When Sc4In4Te3Se5 (Cm) is calculated with DFT (PBEsol) (remark: doubtful: the cell and its end members may not have kept one structure), the ΔE_mix vs. R3m ScInTe2 and R3m ScInSe2 is 2.976 meV/atom.